First-principles data

SOCl2/H/Si0.5Ge0.5(100)-(2×1) with 1 ML H, i.e. one H per surface dimer atom (coverage 0.82 per nm², reacted: split into SOCl (on Si) and Cl (on Ge), 1 S-Cl bond opened) was studied in HSE06-D3//r2SCAN+rVV10 (remark: not checked against measurements; one random arrangement of the alloy; other products may be lower), where its ΔE_ads, reactive, from the gas phase (exothermic < 0) equals -1.90 eV.
SiH3(NiPr2) adsorbate on a clean CoSi2(111) substrate ending in a Si/Co/Si trilayer (coverage 0.91 per nm², reacted: split into SiC6H16N (on Co and Si) and H (on Co and Si), 1 Si-H bond opened) was studied in r2SCAN+rVV10 (remark: not checked against measurements; other products may be lower), where its ΔE_ads, reactive, from the gas phase (exothermic < 0) equals -2.14 eV.
Within ωB97M-V//r2SCAN+rVV10, the HfI4/m-HfO2(-111) adsorption system, fluorinated surface with 18.3 fluorine atoms/nm² (coverage 0.76 per nm², reacted: split into HfI3 (on F) and I (on Hf), 1 Hf-I bond opened) (remark: not checked against measurements; the surface is metastable, as it has a lower form; other products may be lower) is found to have a ΔE_ads, reactive, from the gas phase (exothermic < 0) of -1.71 eV.
Within vdW-DF2, PH3 on an otherwise clean W(110) surface (coverage 0.88 per nm², reacted: split into PH (on W) and 2 × H (on W), 2 P-H bonds opened) (remark: the same calculation in r2SCAN+rVV10 missed its lab check; other products may be lower) is found to have a ΔE_ads, reactive, from the gas phase (exothermic < 0) of -2.72 eV.
HI adsorbate on TiN(111) capped with a saturated NH layer in place of the next N layer (coverage 1.08 per nm², reacted: split into I (unbound) and H (on N), 1 I-H bond opened) was studied in vdW-DF2 (remark: not checked against measurements; an idealized termination; other products may be lower), where its ΔE_ads, reactive, from the gas phase (exothermic < 0) equals -0.78 eV.
Within RPBE-D3//r2SCAN+rVV10, butanal adsorbed on α-cristobalite SiO2(101) with 2.4 OSiMe3 and 2.4 OH per nm² (coverage 0.61 per nm², reacted: C5H11O (with CH3 from the surface, on Si)) (remark: not checked against measurements; one of several forms of this termination; other products may be lower) is found to have a ΔE_ads, reactive, from the gas phase (exothermic < 0) of -1.59 eV.
F2 on Si(100)-(2×1) where every dimer carries one NH2 on one atom and one H on the other, the NH2 always on the same side of the row (coverage 0.85 per nm², reacted: split into 2 × F (on Si), 1 F-F bond opened) was studied in r2SCAN+rVV10 (remark: not checked against measurements), where its ΔE_ads, reactive, from the gas phase (exothermic < 0) equals -8.27 eV.
AlMe3 adsorbed on amorphous Al2O3 with 7.2 OH per nm² (coverage 0.90 per nm², reacted: split into AlC2H6 (on O) and CH3 (on Al), 1 Al-C bond opened) was studied in HSE06-D3//r2SCAN+rVV10 (remark: not checked against measurements; one small patch, and a learned potential made the glass; counts from the monomer, though the vapour can be largely dimers; the surface is metastable, as it has a lower form; other products may be lower), where its ΔE_ads, reactive, from the gas phase (exothermic < 0) equals -1.95 eV.